First-principles data

According to WC, Li1 O4 Rb1 Se1 (space group F-43m, No. 216) has a calculated bandgap of 3.96 eV.